First-principles data

## Ta2Mn3Al (space group P63/mmc, #194)
r2SCAN results
formation energy per atom: -0.21 eV/atom

## Ir2CuGa (space group Fm-3m, #225)
r2SCAN results
average Bader volume of Ir: 17.1 Å3
average Bader volume of Cu: 9.5 Å3
average Bader volume of Ga: 9.6 Å3

## TaPt4Zn3 (space group P4/mmm, #123)
r2SCAN results
remark: metallic, and in good metals electrons carry most of the heat
Pugh's ratio B/G: 2.50
longitudinal speed of sound: 4.41 km s⁻¹
vt: 2.25 km s⁻¹
average speed of sound: 2.52 km s⁻¹
Debye temperature: 307 K
glass limit of κ_lat: 0.83 W/mK

## PdAu3F9 (space group Cc, #9)
r2SCAN results
ρ_calc: 7.11 g cm⁻³

## LaBO3 (lanthanum borate) (space group R3m, #160)
r²SCAN shifted to the HSE06 gap results
RI (long-wavelength limit): 1.85
ε∞: 3.44
n at 589 nm: 1.88
long-wavelength birefringence: 0.082
birefringence at 589 nm: 0.087
V-number: 54
measured: LaBO3 (Pnma): refractive index = 1.856 (at 589 nm, middle principal value)

## Mn2CoSn3 (space group Cmmm, #65)
r2SCAN results
mean atomic volume: 19.3 Å³/atom

## ordered Ba0.5Sr0.5BeCl4 (space group R-3, #148)
r²SCAN+rVV10 results
average Bader volume of Ba: 27.5 Å3
average Bader volume of Sr: 19.1 Å3
average Bader volume of Be: 1.8 Å3
average Bader volume of Cl: 30.0 Å3

## Na3MnV2Se6 (space group C2/m, #12)
r2SCAN results
V–Se nearest-neighbor distance: 2.52 Å
Mn–Se nearest-neighbor distance: 2.53 Å
Na–Se nearest-neighbor distance: 2.92 Å

## C6H14N4O2 (space group C2/c)
HSE06 results
computed band gap: 6.69 eV

## La3MgNi3 (space group Cmcm, #63)
r2SCAN results
imaginary part of the interband dielectric function at 0.5 eV: 74
imaginary part of the interband dielectric function at 0.75 eV: 51
imaginary part of the interband dielectric function at 1 eV: 42
imaginary part of the interband dielectric function at 1.25 eV: 29
imaginary part of the interband dielectric function at 1.5 eV: 25
imaginary part of the interband dielectric function at 2 eV: 22

## Sr3InAlO6 (space group R-3c)
r2SCAN results
computed Eg^dir: 3.65 eV

## Pb2(C2O4)Cl2 (space group C2/m, #12)
r2SCAN results
bulk elastic modulus: 36 GPa

## Ca2Ir4Ge3As (space group P-4m2)
r2SCAN results
imaginary part of the interband dielectric function at 3 eV: 9.2
imaginary part of the interband dielectric function at 5 eV: 6.0

## Ca3Cu2Sn3 (space group Cmcm)
r2SCAN results
perceptual lightness L*: 78
CIE 1976 a* coordinate: -2
b* value: 2
C* (CIELAB color): 3

## Tl2CdUBr8 (space group P2/m, #10)
r²SCAN+U results
EFG Vzz (Tl): -7.08 ×10²¹ V/m²
η of the EFG at Tl: 0.82
EFG Vzz (Cd): -17.7 ×10²¹ V/m²
η of the EFG at Cd: 0.19

## K3PdO2 (space group Pnnm)
HSE06 results
computed band gap: 1.88 eV

## C40H26K2O8 (space group C2/c, #15)
r²SCAN+rVV10 results
formation energy per atom: -0.29 eV/atom

## Ag2AuSiSe4 (space group I-42m)
r²SCAN+rVV10 results
computed band gap: 0.00 eV

## AgMgP2O7 (space group C2, #5)
r²SCAN shifted to the HSE06 gap results
RI (long-wavelength limit): 1.96
ε∞: 3.85
n at 589 nm: 2.53
long-wavelength birefringence: 0.428
birefringence at 589 nm: 1.141
threshold energy for direct absorption of 1 per micrometer: 2.26 eV

## K2HgCl4·H2O (space group Pbam)
r2SCAN results
hole effective mass along the b axis: 3.2 m₀
hole mass along the a-axis: 7.0 m₀
c-axis hole mass mh,c: 9.7 m₀

## Tl3Sc2CrS6 (space group C2/m, #12)
r2SCAN results
me* (DOS): 4.4 m₀
conduction band effective density of states Nc at room temperature: 2.3e+20 per cm³
energy offset of the next same-spin conduction band: 0.03 eV
hole effective mass: 0.40 m₀
valence-band density-of-states effective mass: 0.53 m₀
effective density of states in the valence band at room temperature: 9.8e+18 per cm³

## Ge2ON2 (space group Cc, #9)
r²SCAN+SOC results
VB spin splitting: 0.00 meV
SOC-induced conduction-band spin splitting: 0.00 meV

## Ir3PdSn4 (space group P2/m, #10)
r2SCAN results
Ir–Sn nearest-neighbor distance: 2.66 Å
Pd–Sn nearest-neighbor distance: 2.73 Å

## Mg2Ni5Si4 (space group Fmmm, #69)
r2SCAN results
imaginary part of the interband dielectric function at 0.5 eV: 66
imaginary part of the interband dielectric function at 0.75 eV: 55
imaginary part of the interband dielectric function at 1 eV: 34
imaginary part of the interband dielectric function at 1.25 eV: 20
imaginary part of the interband dielectric function at 1.5 eV: 19
imaginary part of the interband dielectric function at 2 eV: 15